Calculated properties

CHCHCHCHCCHC* dissociation to CCHCHCHCCHC* + H* at the (10-11) surface of ruthenium / optB88-vdW//rev-vdW-DF2 (remark: the same calculation in rev-vdW-DF2 missed its lab check) / activation barrier from the adsorbed reactant: 0.32 eV
the reaction Mo(C6H6)2* → Mo(cyclo[CCHCHCHCHCH])(C6H6)* + H* on Mo(110) precovered with 4.6 NH per nm², 1.75 nm² cell / optB88-vdW//rev-vdW-DF2 (remark: the same calculation in rev-vdW-DF2 missed its lab check on clean surfaces' barriers) / activation barrier from the adsorbed reactant: 0.94 eV / energy of the transition state less that on the clean surface, both relative to the gas: 0.81 eV